Calculated properties

4H-SiC in P63mc, Cl on C's site next to vanadium (V, which isn't a vacancy) on Si's site, 4H polytype, charge +3, spin 1/2, on the quasi-cubic site of C and the quasi-cubic site of Si, about Cs symmetry, nucleus: Si with 4 C at 1.87 to 1.90 Å, 3.21 Å from the atom with the most spin, mean of 2 alike
functional: HSE06 hybrid DFT
remark: the isotropic part lacks core polarization
isotropic ²⁹Si hyperfine coupling a: -8.53 MHz
axial ²⁹Si hyperfine coupling b (A∥ = a + 2b): -0.64 MHz

zinc-blende GaAs in F-43m, #216, complex of antisite As on the Ga sublattice and Be substituting for Ga, charge +1, atom: As with 4 As at 2.48 to 2.49 Å, part of the defect
functional: HSE06 ΔSCF on r2SCAN geometries
remark: such values missed their lab check; one k-point can split like atoms by about 0.3 eV
core-level As 3d binding-energy shift (relative to the perfect crystal): 2.21 eV

EtSH adsorbed on diamond(111), with one H on each top C atom, molecular adsorption, coverage 1.14 nm⁻²
functional: r2SCAN+rVV10
deformation energy of the surface: 0.00 eV
deformation energy of the adsorbate: 0.00 eV
interaction energy of the deformed adsorbate and surface: -0.31 eV
nonlocal dispersion term of the adsorption energy: -0.23 eV

organosilicate glass (SiCOH) with one methyl group to three Si (modelled as Si30C10O55H30), reaction Si-CH3 + CH3OH → Si-OCH3 + CH4 of one molecule with one Si-CH3 bond, at one 1.84 Å bond picked as typical, with the attacked Si bonded to 3 O and 1 C, and the leaving C to 3 H and 1 Si at angles of 109°, 111° and 112° to the bond
functional: r2SCAN on r2SCAN+rVV10 geometries
remark: the same calculation in r2SCAN+rVV10 missed its lab check on reaction energies; the glass is a bond-switching model
reaction energy (from the free gas and the empty glass, with the by-product removed to the gas, negative if favourable): -1.21 eV